DFT results

Within PBE+D3, a neutral vacancy on the tin sublattice in a sheet of SnO (36-atom cell, O-rich) is found to have a formation energy of 1.21 eV. Neutral interstitial sulfur in FeCr$_2$S$_4$ (Fd$\bar{3}$m) (28-atom cell, from the pure elements) was studied in DFT-PBEsol, where its formation energy equals 1.32 eV. A neutral vacancy on the tellurium sublattice (next to 3 Sb and 3 Sn) in a sheet of SnBiSbTe$_4$ (28-atom cell, from the pure elements) was studied in DFT-PBE, where its formation energy equals 1.84 eV. Within DFT-PBEsol, neutral antisite germanium on the hafnium sublattice (site 1 of 2) in Hf$_2$GeSiO$_8$ (I$\bar{4}$) (24-atom cell, from the pure elements) (remark: doubtful) is found to have a formation energy of 7.51 eV. A neutral S antisite on the Sb site (S<sub>Sb</sub>) (6-fold site) in SSb<sub>2</sub>SeTe (R3m) (35-atom host supercell, chemical potentials taken from the elemental phases) was studied in PBE+D3(BJ), where its formation energy equals 1.70 eV. Within PET-OMAD-S (machine-learned potential), neutral hydrogen at an interstitial site in PtPdSe$_4$ (P2/m) (24-atom cell, from the pure elements) (remark: doubtful: it includes the strain energy of another functional's geometry) is found to have a formation energy of 0.29 eV. Within DFT-PBEsol, neutral antisite silicon on the germanium sublattice in ordered Ge$_{0.5}$Si$_{0.5}$O$_2$ (P2$_1$) (24-atom cell, from the pure elements) is found to have a formation energy of -3.53 eV. A neutral vacancy on the oxygen sublattice (next to 4 Mg and 2 Zn) in ordered Mg$_{0.75}$Zn$_{0.25}$O (Pm$\bar{3}$m) (32-atom cell, from the pure elements) was studied in PBE+D3(BJ) (remark: doubtful: it includes the strain energy of another functional's geometry), where its formation energy equals 5.67 eV. Within PET-OMat-S (machine-learned potential), a neutral vacancy on the yttrium sublattice in YTaO$_4$ (P2$_1$) (24-atom cell, from the pure elements) is found to have a formation energy of 12.12 eV. A neutral vacancy on the oxygen sublattice in Ba$_2$OTe (C2/m) (under +0.75% of biaxial strain in the (11-20) plane (on the ordered crystal's own axes), 36-atom cell, from the pure elements) was studied in DFT-PBE (remark: doubtful), where its formation energy equals 4.94 eV. A neutral vacancy on the carbon sublattice (next to 4 C) in SiC$_3$ (R3m) (under -0.75% of biaxial strain in the (0001) plane ({111} on the underlying cubic axes), 28-atom cell, Si-rich) was studied in PET-OMat-S (machine-learned potential), where its formation energy equals 4.42 eV. A neutral Cu interstitial (Cu<sub>i</sub>) in Ca<sub>2</sub>Cl<sub>3</sub>PSn (P4/mmm) (28-atom host supercell, chemical potentials taken from the elemental phases) was studied in PBE+D3(BJ), where its formation energy equals 3.06 eV.